MACE-MPA-0 (machine-learned potential) run on Ag₃AuSe₂ (space group R-3c) finished: lowest zone-centre optic mode frequency (negative when imaginary) = -31.86 cm-1
r²SCAN+D3(BJ) run on K₂CdGeO₄ (space group I-4) (remark: doubtful) finished: harmonic mean of the directional hole effective masses = 4.815 mₑ